compound	symmetry	case	measured	functional	remark	surface energy σ [J m⁻²]
LiRh2As	Fm-3m	(110) surface, 10.3 Å film	-	BLYP	-	0.6
CuAu	C2/m	(010) surface, 9.6 Å film	-	EAM (force field)	-	1.5
tetragonal zirconia	-	(100) surface, 3.6 Å film	ZrO2 (tetragonal, P42/nmc): mean surface energy = 0.9 J/m² (nanostructure, surface enthalpy, nanocrystalline samples, area from XRD crystallite size, oxide melt solution calorimetry)	PBE	-	0.8
ZrWN2O2	Pc	(010) surface, 5.1 Å film	-	PBE	-	0.2
NiCu2	C2/m	(110) surface, 9.9 Å film	-	PBE	-	1.8
MoRe	R-3m	(10-10) surface, 5.6 Å film	-	PBEsol	doubtful: it includes the strain energy of another functional's geometry	3.4
ordered Al0.5Ga0.5As	P3m1	(11-20) surface, 12.0 Å film	-	PBE+D3(BJ)	doubtful: it includes the strain energy of another functional's geometry	0.8
ZnAl2	Immm	(001) surface, 8.5 Å film	-	MACE-MPA-0 (machine-learned potential)	-	0.8
ordered W0.5Mo0.5	P21/m	(001) surface, 5.2 Å film	-	AM05	doubtful: it includes the strain energy of another functional's geometry	3.5
AlB2-type YB2	P6/mmm	(11-20) surface, 11.5 Å film	-	PET-OMat-S (machine-learned potential)	-	1.9
PdNiSi2	P21/m	(010) surface, 3.4 Å film	-	PBE	-	1.4
OI-hafnium oxide	-	(001) surface, 5.0 Å film	-	PBE	-	1.6
CdO	Fm-3m	(001) surface, 4.7 Å film	CdO (Fm-3m): mean surface energy = 0.5 J/m² (rough surface enthalpy from heat of dissolution of powder, heat of solution calorimetry)	AM05	doubtful: it includes the strain energy of another functional's geometry	0.7
Ge2Sb2Te5 (GST)	Cm	(010) surface, 12.2 Å film	-	PET-MAD-S 1.6 (machine-learned potential)	-	0.1
ScVSi4	F222	(110) surface, 4.1 Å film	-	r2SCAN	doubtful: it includes the strain energy of another functional's geometry	1.2
Cd3HgZnTe5	Cm	(010) surface, 9.1 Å film	-	PBE	doubtful: it includes the strain energy of another functional's geometry	0.2
ordered ZnS0.6Te0.4	C2	(100) surface, 17.8 Å film	-	r2SCAN	doubtful: it includes the strain energy of another functional's geometry	0.8
CdZn2S2Se	P3m1	(11-20) surface, 3.9 Å film	-	PBEsol	-	0.3
CoAg	R-3m	(10-10) surface, 5.5 Å film	-	LDA	doubtful: it includes the strain energy of another functional's geometry	1.7
tetragonal dimanganese arsenide	P4/nmm	(001) surface, 12.6 Å film	-	r2SCAN	doubtful: it includes the strain energy of another functional's geometry	0.9
Lu	P63/mmc	(0001) surface, 13.4 Å film	-	PBE	doubtful: the cell isn't fully relaxed	1.2
AgTcO4 (silver pertechnetate)	I41/a	(001) surface, 11.1 Å film	-	SevenNet-0 (machine-learned potential)	-	0.1
YSc2N3	P-3m1	(10-10) surface, 8.5 Å film	-	PET-OMat-S (machine-learned potential)	-	2.7
tetragonal silver gallium sulfide	-	(110) surface, 18.0 Å film	-	r2SCAN	-	0.5